Calculated properties

Q: What does PET-MAD-S 1.6 (machine-learned potential) give for In₂GaB₃Al₂P₈ (space group #6)?
A: The average volume per atom is 18 Å³/atom.

Task: estimate the LDA result for Ga₅Al₃N₃Sb₅ (space group #156).
Answer: ρ 5.355 g/cm³, average distance from each atom to its closest neighbor 2.249 angstrom, a-axis lattice constant 3.889 angstrom, c lattice constant 25.57 angstrom and mean interatomic distance between antimony and its 4 nearest neighbouring atoms 2.564 angstrom

Q: What does PBEsol give for the (11-20) PtSeTe surface (space group #156) (11.8-Å-thick slab)?
A: The electronic density of states near the Fermi level (within about 0.2 eV) is 0.415 states/eV per atom.

Q: What does PBE give for a neutral V(Se) center in BaPbSSe (space group #160) (28-site supercell, all Δμ = 0 relative to the elemental phases)?
A: The ΔEf is 2.9 eV.

Task: estimate the PBEsol result for the (110) surface of zinc-blende CdSe (space group F-43m) (13.2 Å film).
Answer: ionization energy 5.7 eV
When CdSe (phase not stated) is measured, the ionisation energy is 6.62 eV (single crystal, (110) face, 1x1 surface).

Q: What does PBE give for a neutral Hf(Zr) center in ordered Hf₀.₅Zr₀.₅ (space group #187) (periodic cell with 36 atoms)?
A: The mean outward NN displacement Δr around the defect is -0.009 angstrom and the maximum atomic displacement in the host lattice is 0.010 angstrom.

Task: estimate the PBEsol result for the (11-20) surface of copper niobium oxide CuNbO₃ (space group #167) (10.3-Å-thick slab).
Answer: ionization energy 5.6 eV

Task: estimate the PET-MAD-S 1.6 (machine-learned potential) result for GaBP2 (space group Pmc21).
Answer: heat of formation -0.3 eV atom⁻¹

Q: What does r²SCAN give for Bi substituting for Te (site 1 of 2) in Y4SeSTe4 (space group Imm2) (1 in 12)?
A: The energy of substitution is 2.3 eV.

Task: estimate the PBEsol result for a neutral Rb vacancy in Rb2PdAgF6 (space group I4/mmm) (30-atom cell).
Answer: electronic density of states near the Fermi level (within about 0.4 eV) 0.242 states/eV per atom

Q: What does PBEsol give for Sn₄GeC₃ (space group #215)?
A: The average volume per atom is 19 Å³/atom.

Q: What does PBEsol give for a S(F) center in calcium fluoride CaF₂ (space group #225) (1/16 substitution)?
A: The energy of substitution is 7.4 eV.

Q: What does PBEsol give for GeSi2N4 (space group Pm)?
A: The mean interatomic distance between silicon and its 4 nearest neighbouring atoms is 1.759 angstrom.

Task: estimate the LDA result for the (1 1 1) surface of cubic diamond (C) (4.1 Å layer with hydrogen surface passivation).
Answer: electron affinity (EA) 1.3 eV

Task: estimate the PBE0 result for Pb3CdSe2Te2 (space group R-3m).
Answer: theoretical maximum gap around the Fermi energy 1.518 eV and theoretical energy gap between occupied and unoccupied states 1.518 eV

Task: estimate the r²SCAN result for ordered Sn₀.₂₅Si₀.₇₅ (space group #12).
Answer: a-axis lattice constant 8.070 angstrom, unit-cell edge length b 8.103 angstrom, c lattice constant 6.955 angstrom, ρ 3.620 g/cm³, average distance from each atom to its closest neighbor 2.411 angstrom and β (conventional cell) 125.0 deg